Compound, Space group, Case, Theory, Remark, Result
tetragonal Ta₃AgAu, I4mm, -, PBEsol, doubtful: it relaxed to a cell whose proportions differ from the given one's by over 8%, electronic density of states near the Fermi level (within about 0.4 eV) 0.589 states/eV per atom; polycrystalline shear modulus in the Voigt-Reuss-Hill approximation 73.55 GPa; Hill Young's modulus E_H 196.5 GPa; Ta₃Ag₂–Ta₃Au₂ mixing energy (I4/mmm endmembers as reference) -4.742 meV per atom; Poisson's ratio (Voigt–Reuss–Hill average) 0.336; polycrystalline longitudinal sound velocity 4.259 km s⁻¹
WAu9Sn2, P1, middle pair, HSE06, -, electronic density of states near the Fermi level (within about 0.4 eV) 0.363 states/eV per atom
monoclinic WOBr₂I₂, C2/m, "S atom occupying a Br lattice site, S doping level: 10%", rVV10, -, electronic density of states near the Fermi level (within about 0.4 eV) 0.359 states/eV per atom
tetragonal Sc₅Se₄, I4/m, "Br atom occupying a Se lattice site, on 1 of 12 sublattice sites", BEEF-vdW, -, electronic density of states near the Fermi level (within about 0.4 eV) 0.874 states/eV per atom
La3Rh2In2Ga, Amm2, -, r2SCAN, -, electronic density of states near the Fermi level (within about 0.4 eV) 0.714 states/eV per atom; polycrystalline shear modulus in the Voigt-Reuss-Hill approximation 20.84 GPa; Hill Young's modulus E_H 56.16 GPa; highest Gamma-point phonon wavenumber of the calculated cell 165.4 cm-1; Poisson's ratio (Voigt–Reuss–Hill average) 0.347; polycrystalline longitudinal sound velocity 3.414 km s⁻¹
hexagonal Ta₃V₇Ge₆, P6̄2m, "C atom occupying a Ge lattice site (next to 2 Ge, 2 Ta and 7 V), on 1 of 12 sublattice sites", HSE06, -, electronic density of states near the Fermi level (within about 0.4 eV) 0.366 states/eV per atom
trigonal Sc₃Si₅, P31m, "neutral Si vacancy (6-fold site), supercell size: 24 atoms", vdW-DF-C09, -, electronic density of states near the Fermi level (within about 0.4 eV) 0.376 states/eV per atom
tetragonal CoSn₂, I4/mcm, -, HSE12, -, electronic density of states near the Fermi level (within about 0.4 eV) 0.275 states/eV per atom
ZrTaSn2S8, P2/m, -, HSE06+D3(BJ), -, electronic density of states near the Fermi level (within about 0.4 eV) 0.165 states/eV per atom
tetragonal Hf₂ZrRh, P4/mmm, "neutral Zr self-interstitial, supercell size: 32 atoms", PBEsol, -, electronic density of states near the Fermi level (within about 0.4 eV) 0.935 states/eV per atom
InBi2Te4, R-3m, "neutral Te-on-In antisite, 28-atom cell", r²SCAN+D3(BJ), -, electronic density of states near the Fermi level (within about 0.4 eV) 0.333 states/eV per atom
tetragonal Mg₁₂AuIn₃, P4/mmm, "Pb atom occupying an In lattice site (site 1 of 2), on 1 of 6 sublattice sites", r2SCAN, -, electronic density of states near the Fermi level (within about 0.4 eV) 0.392 states/eV per atom
tetragonal NiAg₂Zn₅, I4/mmm, "neutral Zn vacancy (12-fold site), supercell size: 32 atoms", r2SCAN, -, electronic density of states near the Fermi level (within about 0.4 eV) 0.262 states/eV per atom
orthorhombic TaIr, Pmma, "W atom occupying an Ir lattice site (site 1 of 2), on 1 of 12 sublattice sites", BLYP, -, electronic density of states near the Fermi level (within about 0.4 eV) 0.788 states/eV per atom
tetragonal CeIrGe₃, I4mm, "Si atom occupying a Ge lattice site (4-fold site), on 1 of 15 sublattice sites", LDA, -, electronic density of states near the Fermi level (within about 0.4 eV) 2.156 states/eV per atom; spin polarisation near the Fermi level 37.40 %; total spin magnetic moment of the cell 2.435 Bohr magnetons; maximum local spin moment 0.490 Bohr magnetons
Au7In6Sb2, P-3m1, -, HSE06, -, electronic density of states near the Fermi level (within about 0.4 eV) 0.330 states/eV per atom
trigonal SnPt₃Se₈, P3̄m1, "Nb atom occupying a Pt lattice site (site 1 of 2), on 1 of 9 sublattice sites", rVV10, -, electronic density of states near the Fermi level (within about 0.4 eV) 0.272 states/eV per atom
tetragonal BaMn₂Sn₂, I4/mmm, -, PBEsol, -, electronic density of states near the Fermi level (within about 0.4 eV) 0.502 states/eV per atom; maximum local spin moment 3.606 Bohr magnetons
Ti4CuNiAl6, P-3m1, -, optB88-vdW, -, electronic density of states near the Fermi level (within about 0.4 eV) 0.838 states/eV per atom; spin polarisation near the Fermi level -10.03 %; maximum local spin moment 0.460 Bohr magnetons
monoclinic GePTe₃, P2₁/m, -, LDA, -, electronic density of states near the Fermi level (within about 0.4 eV) 0.471 states/eV per atom
hexagonal SrMg₃Ag₂, P6/mmm, "neutral Ag vacancy, supercell size: 36 atoms", HSE06, -, electronic density of states near the Fermi level (within about 0.4 eV) 0.461 states/eV per atom
monoclinic Sr₆ZnIn, C2/m, -, HSE06, "doubtful: the average over energy may be far from the value at the Fermi level itself, and can even change the other way", electronic density of states near the Fermi level (within about 0.4 eV) 0.724 states/eV per atom
cubic spinel CuRh₂O₄, -, "S atom occupying an O lattice site, on 1 of 16 sublattice sites", vdW-DF, "doubtful: the cells may differ in a second way, such as a distortion that only some of them made, so their differences needn't come from the stated change", electronic density of states near the Fermi level (within about 0.4 eV) 0.852 states/eV per atom; spin polarisation near the Fermi level -9.66 %
hexagonal MgTa₃B₈, P6/mmm, "neutral H interstitial, supercell size: 48 atoms", OFR2, -, electronic density of states near the Fermi level (within about 0.4 eV) 0.217 states/eV per atom